Computed values

At the GGA-PBE level, TaSbMo2O11 (space group R3m) shows a calculated band gap of 2.71 eV.

According to revPBE, tetragonal NiCuAl₂ (space group P4/mmm, tetragonal) has a lowest zone-center optical phonon frequency (negative if imaginary) of 153.4 1/cm.

At the PET-OMAD-S (machine-learned potential) level, tetragonal Au₂ClBr (space group P4/mmm, tetragonal) shows a volume of 19.5 Å³ per atom.

At the DFT-LDA level, rhombohedral InAl₂GaO₆ (space group R3, rhombohedral) shows a ΔEf of -2.75 eV per atom.

According to r²SCAN, TiGeSi2O8 (space group Immm) (+1% biaxial strain in the (100) plane) has a directional harmonic mean hole mass ⟨1/mh*⟩⁻¹ of 1.546 m_0, a strain energy of 2.209 meV per atom and an average of the two in-plane principal stresses (tension taken as positive) of 4.466 GPa.

According to PET-OMAD-S+D3(BJ) (machine-learned potential), trigonal GaAlAs₂ (space group P3m1, trigonal) (under biaxial strain of +1.5% in the (0001) plane, other dimensions fixed) has a strain energy of 5.191 meV per atom and an average of the two in-plane principal stresses (tension taken as positive) of 2.459 GPa.

At the PET-OMAD-S+D3(BJ) (machine-learned potential) level, 2H-WSSe shows an energy measured from that of the P6̄m2 ordering with an unlike-pair fraction of 0% of -7.439 meV per atom.

According to r²SCAN, tetragonal SnSi₇ (space group P4̄m2, tetragonal) (using the GeSi₇ cell parameters) has a K0 of 113 GPa.